Ga–N bond oxidation in Ga(OH)2(H2O)-NH2 (GaN cluster model) by aqueous H2O2, 3 extra explicit H2O, [etchant] = 1 M, multistep oxidation pathway
functional: ωB97M-V/SMD//B3LYP-D4
remark: this method missed its lab check; probably too high, as this functional overestimates saddles with a long O-O bond; includes the metal's uptake of water; the metal may hold too few waters
ΔG‡ of TS2 measured from the separated reactants at 25 °C (N–O formation with Ga–N and O–O scission and H transfer): 162.2 kJ mol⁻¹

β-Si3N4, substitutional Ge impurity at the N site (Ge_N), at the N site with 3 Si neighbors (average distance 1.73 Å), spin moment 0 μB in the +1 charge state and 1 μB in the 0 charge state
functional: HSE
remark: one charge is never the lowest (negative U); such values missed their lab check
structural relaxation energy of the q = +1 state from the atomic positions of the q = 0 state: 1.02 eV
S (q = +1, from the q = 0 geometry): 27
effective vibrational quantum ħΩ at charge +1 along the generalized coordinate Q between charge states +1 and 0: 32 meV
structural relaxation energy of the q = 0 state from the atomic positions of the q = +1 state: 1.38 eV
S (q = 0, from the q = +1 geometry): 50
effective vibrational quantum ħΩ at charge 0 along the generalized coordinate Q between charge states +1 and 0: 24 meV

gas-phase dissociation SiI(OMe)2 → SiI(OMe) + OCH3
functional: B2GP-PLYP-D3(BJ)//ωB97X-D3(BJ)
remark: not checked against measurements
energy required to break the bond at T = 0 K: 2.98 eV

c-C(CC)CCC(CH3)(O)CHCH/Ru(10-11)
functional: rev-vdW-DF2
remark: this method missed its lab check
reaction energy to form it from the gases CH4, H2O and H2: 9.09 eV

LaAu in Pnma, r2SCAN-relaxed structure, b < c < a
functional: PBEsol + Boltzmann transport with a constant mean free path
remark: the same calculation in r2SCAN missed its lab check
apparent carrier concentration from the magnitude of the mean Hall coefficient at 295 K: 4.02 ×10²² cm⁻³
Hall mobility per nm of mean free path at 295 K: 0.638 cm2/V·s

bare Cu(111), reaction [C5H4N]* + Hf(NEtMe)4 → NEtMe* + [C5H4N]Hf(NEtMe)3* (Hf(NEtMe)4 = tetrakis(ethylmethylamido)hafnium) at a full inhibitor layer of pyridine (bound by pyridine → C5H4N* + ½ H2; 4.7 per nm²), 1.48 nm² cell, gas at 10 Pa
functional: transition-state theory on optB88-vdW//r2SCAN+rVV10
remark: not checked against measurements; a surface atom is drawn up, over an unknown barrier; from a constrained structure, not a true saddle; with estimated vibrations
log10 of the first-order rate constant for reaction of the adsorbed species, in s⁻¹, at 250 °C: -21.0

amorphous InGaZnO4 (cooled at 270 K/ps), O atom (bonded to 2 Ga and 1 Zn; 3.08 Å from the defect) at an O vacancy holding two H (charge 0; as two H on metals; the missing O was bonded to 3 Zn; nearest metals Zn at 1.6 Å, Zn at 2.1 Å, Zn at 2.3 Å, Zn at 3.1 Å and In at 3.7 Å)
functional: HSE06 on r2SCAN geometries
remark: such values missed their lab check; a learned potential made the glass
¹⁷O quadrupole coupling C_Q (eQV_zz/h): 4.64 MHz

bare Co(0001), N atom (in C6H18N3Si; bonded to 2 C and Si) of reacted SiH(NMe2)3 (split into C6H18N3Si (on Co) and H (on Co)), coverage 1.19 per nm²
functional: r2SCAN+rVV10
remark: other products may be lower
shortest N–C bond length: 1.44 Å
d_max(N–C): 1.45 Å
nitrogen–silicon bond length: 1.74 Å
height above the topmost non-hydrogen atom of the adsorbate-free surface: 3.5 Å

amorphous InGaZnO_x (In/Ga/Zn molar ratio 5/1/6), O atom (bonded to 2 In and 2 Zn; 2.90 Å from the defect) at an O vacancy holding two H (charge 0; as two H on metals; the missing O was bonded to 2 In and 1 Ga; nearest metals Ga at 1.8 Å, In at 2.1 Å, Zn at 3.0 Å, In at 3.2 Å and Zn at 3.4 Å)
functional: HSE06 on r2SCAN geometries
remark: such values missed their lab check; a learned potential made the glass; includes a lasting rearrangement of the glass
¹⁷O quadrupole coupling C_Q (eQV_zz/h): 2.34 MHz

Co-doped antipolar orthorhombic Pbca Hf0.5Zr0.5O2 with 9.38% Co on the cation sites and 4.69% charge-compensating O vacancies on the O sites, zero stress, one Zr15Hf14Co3O61 special quasirandom structure (SQS)
functional: r2SCAN+rVV10
effective coordination number of cobalt: 5.6
mean Co bond length: 2.124 Å
effective coordination number of hafnium: 6.5
mean Hf bond length: 2.119 Å
effective coordination number of zirconium: 6.6
mean Zr bond length: 2.138 Å

m-HfO2, interstitial Au (Au_i), charge +2, spin 1/2, about Ci symmetry, nucleus: O with 1 Au at 2.10 Å and 3 Hf at 2.18 to 2.21 Å, 2.1 Å from the atom with the most spin, mean of 2 alike
functional: DD-PBE0 on HSE06 geometries
remark: this charge is never the stable one
isotropic hyperfine parameter a for ¹⁷O: -49.5 MHz
uniaxial hyperfine constant b of the oxygen-17 nucleus (A∥ = a + 2b): -24.2 MHz
¹⁷O nuclear quadrupole coupling e²Qq/h: -5.16 MHz
Voronoi spin population of the atom: 0.139 electrons

H/Si(100)-(2×1) at one H per dimer atom, reaction Si-H* + SiMe3(NMe2) → Si-NMe2* + SiHMe3 (SiMe3(NMe2) = (dimethylamino)trimethylsilane), in-plane cell area 1.18 nm², pressure of the gas 10 Pa
functional: transition-state theory on ωB97M-V//r2SCAN+rVV10
remark: r2SCAN+rVV10 missed its lab check on sticking probabilities; with estimated vibrations
base-10 logarithm of the per-site net rate in s⁻¹ at 150 °C, assuming no competing reactions: -14.7
base-10 logarithm of the per-site net rate in s⁻¹ at 250 °C, assuming no competing reactions: -12.5
base-10 logarithm of the per-site net rate in s⁻¹ at 350 °C, assuming no competing reactions: -10.9
base-10 logarithm of the per-site net rate in s⁻¹ at 450 °C, assuming no competing reactions: -9.8

RuSi in Pm-3m, interstitial S (S_i), H2S and H2 partial pressures of 1 bar each, compound formation neglected
functional: RPBE on rescaled r2SCAN geometries
remark: not checked against measurements; the small cell strains the interstitial, raising its energy
log10 of the equilibrium concentration of dissolved S in atoms per host atom at 100 °C: -90.6
log10 of the equilibrium concentration of dissolved S in atoms per host atom at 400 °C: -51.2
log10 of the equilibrium concentration of dissolved S in atoms per host atom at 800 °C: -32.8

reaction CH* → C* + H* on Si-terminated tetragonal WSi2(112)
functional: harmonic transition-state theory on optB88-vdW//rev-vdW-DF2
remark: the same calculation in rev-vdW-DF2 missed its lab check on barriers; the surface itself rearranges
log10(k1/s⁻¹), forward step, T = 200 °C: -5.6
log10(k1/s⁻¹), forward step, T = 300 °C: -2.3
log10(k1/s⁻¹), forward step, T = 400 °C: 0.0
log10 of the reverse rate constant in s⁻¹ at 300 °C, per site at unit coverages: 3.6

amorphous In-Ga-Zn oxide (In:Ga:Zn = 1:3:6), O atom (bonded to 1 Ga and 2 Zn; 2.67 Å from the defect) at interstitial H (charge -1; as a hydroxyl; nearest metals Zn at 2.4 Å, Zn at 2.5 Å, Zn at 2.6 Å, Ga at 2.6 Å and Zn at 3.0 Å)
functional: r²SCAN
remark: not checked against measurements; a learned potential made the glass; metals trap two of the electrons, and in HSE06 such forms are almost never as stable as charge +1; includes a lasting rearrangement of the glass; without the cell's charged background, about 0.2 eV higher per unit of positive charge; with the core hole its sign may differ
initial-state O 1s core-level shift (CLS) from the mean O binding energy in the defect-free film: -0.40 eV
initial-state ΔBE(O 1s) vs. the same atom without the defect: 0.21 eV

Pca2₁ Hf0.5Zr0.5O2 with 6.25% Ti on the cation sites, ε = +1% (biaxial), (111) film, Hf15Zr15Ti2O64 SQS supercell, uniform P reversal, spacer and polar layers trading places
functional: GGA-PBEsol
remark: not checked against measurements; another path to the same state is lower
energy barrier for polarization reversal: 63.3 meV per formula unit